Calculated properties

When the beryllium interstitial in diamond cubic elemental silicon (q = +2) is calculated with r²SCAN (remark: such values missed their lab check; one k-point can split like atoms by about 0.3 eV; the frozen core may make Si's shifts 10 to 20% too large), the average change in silicon 2p binding energy from its perfect-crystal value for 4 atoms 2.4 Å from the defect center (initial-state approximation) is 0.97 eV, the average change in silicon 2p binding energy from its perfect-crystal value for 6 atoms 2.7 Å from the defect center (initial-state approximation) is 0.91 eV and the average change in silicon 2p binding energy from its perfect-crystal value for 5 atoms 4.5 Å from the defect center (initial-state approximation) is 0.55 eV.